First-principles data

Within DFT (LDA), InAl3P3Sb (P3m1) is found to have an elastic Debye temperature θD of 375.3 K.

Within DFT-PBEsol, YTl2BiS4 (P2/m) is found to have an elastic Debye temperature θD of 222.4 K.